| compound | space group | case | functional | result |
|---|---|---|---|---|
| hexagonal Cu₃Sn | P6₃/mmc | arsenic dopant on a copper site, 1-in-18 replacement | r2SCAN meta-GGA | DOS near EF (about ±0.4 eV) 0.268 states/eV per atom |
| monoclinic BaPtAs₂O₈ | C2/m | neutral oxygen-site vacancy (site 2 of 3), 36-atom supercell | DD-RSH-CAM | theoretical width of the largest electronic gap close to EF 5.004 eV; theoretical electronic gap between occupied and empty levels 5.004 eV |
| Sr4SSe3 | Cmmm | - | rMS-RPBEl | theoretical band gap 2.67 eV |
| orthorhombic Ti₆Ru₅Ir | Immm | - | r2SCAN meta-GGA | DOS near EF (about ±0.4 eV) 0.426 states/eV per atom |